Computed values

compound	space group	theory	remark	result
hexagonal WC	P-6m2	r2SCAN	-	ω_log (r2SCAN) 42.5 meV; λ⟨ω²⟩ (r2SCAN) 542 meV²
sudburyite (PdSb)	-	Eliashberg theory (on r2SCAN's linear response, with PBEsol's spin-orbit correction)	-	linear specific heat coefficient γ_el (r2SCAN, incl. any SOC correction) 3.16 mJ/(mol K²); anisotropic Eliashberg Tc with the r2SCAN functional (incl. SOC correction, if any) 1.3 K; electron-phonon mass enhancement parameter λ at the r2SCAN level, after any spin-orbit coupling correction 0.55; superconducting critical temperature T_c (isotropic Migdal–Eliashberg, r2SCAN, with any spin–orbit coupling correction) 1.1 K; clean-limit London penetration depth (r2SCAN, with any spin-orbit correction) 37 nm; clean-limit coherence length (r2SCAN, with any SOC correction) 734 nm
SnMgAsP	I2_12_12_1, orthorhombic	r2SCAN with the gap of HSE06, with independent particles	-	film extinction coefficient at 365 nm 1.01; optical constant n of the film at a wavelength of 365 nm 3.40
CsAgN2O6	C2/m, monoclinic	r2SCANh	without LO-TO splitting	highest optical phonon frequency at Γ 1529 cm^-1